First-principles data

## Si dangling bond bonded to two Si atoms and one Ge atom near the SiO₂/strained Si₀.₇₅Ge₀.₂₅(110) interface, Si₀.₇₅Ge₀.₂₅ at the in-plane lattice constant of Si, 0.8 Å into the Si0.75Ge0.25 from interface 2, total charge +1, reaction: Si-H + H on an anion → bare Si + H2
HISS results
remark: one path at one site in one model; the H2 is bound to the site; the reactants have a lower arrangement; the same calculation in HSE06 missed its lab check
activation barrier in the forward direction: 0.65 eV
reaction energy: 0.38 eV

## near-interfacial oxygen vacancy in the HfSiO₄/Si(001) system, 0.9 Å into the amorphous HfSiO4 from interface 1, the upper (001) face of Si against HfSiO4, total charge +1, reaction: among the atoms of Si-H-Si, a step that breaks Si-H and forms Si-Si, O-Hf and O-H
DFT-r2SCAN results
remark: one path at one site in one model; a more direct path may be much lower; not checked against measurements
activation barrier in the forward direction: 1.36 eV
activation energy for the reverse reaction, Ea,r: 1.47 eV

## a Si dangling bond (backed by two C and one O) near the interface of SiO2 on 3C-SiC(001), 0.8 Å into the 3C-SiC from interface 1, total charge 0, reaction: Si• + H2 → Si-H + H
HISS results
remark: one path at one site in one model; may include a change elsewhere in the stack; the reactants have a lower arrangement; the same calculation in HSE06 missed its lab check
activation barrier in the forward direction: 0.68 eV

## V_O near the interfaces of SiO₂ on polar-terminated GaN, 1.1 Å into the amorphous SiO2 from interface 2, the N face, (000-1), of GaN against SiO2, total charge 0, reaction: Si-Si + HF → Si-F + H-Si
DFT-r2SCAN results
remark: one path at one site in one model; more than one step, with one saddle converged; not checked against measurements
activation barrier in the forward direction: 1.87 eV
activation energy for the reverse reaction, Ea,r: 1.88 eV